Calculated properties

As measured, FeSi2 (Cmce) has a Young's modulus of 205 GPa. Within r²SCAN, FeSi2 (space group Fm-3m) is found to have a shear modulus μ of 37 GPa and an E of 104 GPa. gamma-molybdenum monocarbide was studied in r²SCAN, where its shear modulus μ equals 254 GPa and its E equals 618 GPa. SrMo2O4 (space group I41/amd) was studied in r²SCAN+U, where its shear modulus μ equals 18 GPa and its E equals 51 GPa. Zr2Zn2Al (space group P4/mbm) was studied in r²SCAN, where its shear modulus μ equals 63 GPa and its E equals 161 GPa. Within r²SCAN, Mn3FeAl4 (space group I4/mmm) is found to have a shear modulus μ of 77 GPa and an E of 185 GPa. MnCu8 (space group I4/mmm) was studied in r²SCAN, where its shear modulus μ equals 55 GPa and its E equals 148 GPa. Within r²SCAN+rVV10, Ga4SnSb2Te (space group I-42m) is found to have a shear modulus μ of 31 GPa and an E of 76 GPa. Within r²SCAN+rVV10, AgMg2GaTe4 (space group I-4) is found to have a shear modulus μ of 15 GPa and an E of 40 GPa. Within r²SCAN+rVV10, Tl2SnSb2S6 (space group P-3) is found to have a shear modulus μ of 17 GPa and an E of 43 GPa. SnNb2O6 (space group C2/c) was studied in r²SCAN, where its shear modulus μ equals 59 GPa and its E equals 150 GPa. chalcopyrite silver gallium ditelluride was studied in PBEsol, where its shear modulus μ equals 18 GPa and its E equals 49 GPa. double perovskite Ba2NiMoO6 (space group Fm-3m) was studied in r²SCAN, where its shear modulus μ equals 76 GPa and its E equals 194 GPa.